Calculated properties

With r2SCAN, we obtain for a Ga atom (bonded to 5 O; 3.53 Å from the defect) at interstitial H (charge -1; as H on metal; nearest metals In at 1.8 Å, Ga at 2.2 Å, Ga at 2.7 Å, Zn at 3.1 Å and In at 3.1 Å) in amorphous In-Ga-Zn oxide (In:Ga:Zn = 1:2:1) (remark: such values missed their lab check; a learned potential made the glass; usually not the lowest form at this charge) a quadrupole interaction constant C_Q of the ⁷¹Ga nucleus of 12.7 MHz and an EFG tensor asymmetry of 0.78.

With PBEsol, we obtain for Ti at the Σ11 [1-10] symmetric tilt grain boundary with (113) boundary plane in fcc Cu (solute coverage of 1.18 nm⁻²) (remark: the same calculation in r2SCAN missed its lab check) a solute segregation energy from its most stable site in bulk Cu to the most favourable segregation site (negative for exothermic segregation) of -0.18 eV.

Calculations on a slab model of the orthorhombic Pca21 HfO2 (111) surface (free-standing, 5 cation layers) (c as the polar axis, O exchanged for F on the negative surface and F⁻ adsorbed on the positive surface, 1 of each per 1×2 cell of area 90 Å²) with r²SCAN+rVV10 (remark: not checked against measurements) yield an ECoN in cation layer 1 (numbered from the positive face of the polarization) of 5.7, an ECoN in cation layer 2 (numbered from the positive face of the polarization) of 6.8, an ECoN in cation layer 3 (numbered from the positive face of the polarization) of 6.8, an ECoN in cation layer 4 (numbered from the positive face of the polarization) of 6.8 and an ECoN in cation layer 5 (numbered from the positive face of the polarization) of 5.8.

With r2SCAN, we obtain for polar orthorhombic (Pca21) ZrO2 with Ca on 6.25% of the cation sites and compensating vacancies on 3.12% of the O sites (unstressed, one Zr30Ca2O62 SQS, uniform polarization inversion, SA-type oxygen displacement across the cation planes, Pbcm structure on the path) (remark: not checked against measurements; the polar phase is strongly distorted) a barrier height for polarization switching of 160.8 meV per formula unit, an energy difference between the reversed and initial states at fixed dopant positions of 8.0 meV per formula unit and a P_s = ΔP/2 along the c axis of 76.8 μC cm⁻².